Within r²SCAN+rVV10, SiMe3(NHSiMe3) adsorbed on fluorinated bixbyite Y2O3(111), with 3.1 bridging F per nm² (0.52 intact molecules per nm²) (remark: not checked against measurements) is found to have an adsorption energy (negative if bound) of -1.17 eV. Within ωB97M-V//r²SCAN+rVV10, N2 on C-type (bixbyite) In2O3(111) after fluorination to 3.4 bridging F per square nanometre (0.56 intact molecules per nm²) (remark: not checked against measurements) is found to have an adsorption energy (negative if bound) of -0.26 eV. Within r²SCAN+rVV10//rev-vdW-DF2, CH3 on CH2CHCHCH2/Mo(110) at a precoverage of 1.8 CH2CHCHCH2/nm² (slab cell with a surface area of 1.12 nm²) (remark: the same calculation in rev-vdW-DF2 missed its lab check on clean surfaces; the layer has a lower arrangement that the search missed) is found to have an adsorption energy E_ads (negative = bound) of -2.59 eV and a weakening of adsorption relative to the clean surface (positive if weaker) of 0.06 eV. XeF2 on clean β-Ga2O3(010) (0.73 intact molecules per nm²) was studied in r²SCAN+rVV10 (remark: not checked against measurements; the surface is metastable, as it has a lower form; at best metastable, as a reacted form is lower in r2SCAN+rVV10), where its adsorption energy (negative if bound) equals -1.18 eV.